DFT results

Formula & Symmetry & Case & Functional & Average volume per atom [Å³/atom] \\
\hline
B20 CrGe & P213 & at 9 GPa & PET-OMat-S (machine-learned potential) & 12.9 \\